First-principles data

platinum(II) sulfide (PtS) (space group P4<sub>2</sub>/m), [110] axis strained by -4.5%, remaining dimensions unchanged; MS-PBEl; calculated band gap 0.31 eV; vs experiment: unstrained PtS (P42/mmc): optical gap 0.8 eV (298 K)
AgAuZnSiSe<sub>4</sub> (space group I-4); HSE; calculated band gap 1.00 eV